Simulation summary

According to WC, neutral Si$_{\mathrm{Ni}}$ in CoNiSi$_{4}$ [#166] (24 atoms per supercell) has a density of electronic states g(E) within roughly 0.4 eV on either side of the Fermi level of 0.265 states/eV per atom.

At the SCAN level, ReMo$_{3}$Sb$_{2}$S$_{4}$ [#6] shows a density of electronic states g(E) within roughly 0.4 eV on either side of the Fermi level of 0.296 states/eV per atom.

At the DFT (PBE) level, O substituting for N in WMoN2 [P-6m2] (under +1% of biaxial strain in the (0001) plane, 12.5% O) shows a density of electronic states g(E) within roughly 0.4 eV on either side of the Fermi level of 0.455 states/eV per atom.

At the DFT (PBEsol) level, Ni$_{\mathrm{Li}}$ in AgLiTcCl$_{6}$ [#146] (1 of 4 replaced) (remark: doubtful: the cells may be in different spin or electronic states, so their differences needn't come from the stated change) shows a density of electronic states g(E) within roughly 0.4 eV on either side of the Fermi level of 0.207 states/eV per atom, a degree of spin polarisation around E$_{F}$ of -21.62 %, a net magnetic moment of the simulation cell (spin only) of 3.084 Bohr magnetons and a largest atomic spin magnetic moment of 1.779 Bohr magnetons.